crystal, case, theory, remark, C_Q (e²qQ/h) of ¹⁷O [MHz]
amorphous InGaZnO4 (cooled at 3 K/ps), "O atom (bonded to 2 In and 1 Ga; 3.98 Å from the defect) at an O vacancy (charge +2; the missing O was bonded to 2 Ga and 1 Zn; nearest metals Ga at 1.9 Å, Zn at 1.9 Å, Ga at 2.0 Å, Zn at 3.2 Å and Zn at 3.3 Å)", LAK on r2SCAN geometries, such values missed their lab check; a learned potential made the glass, 4.37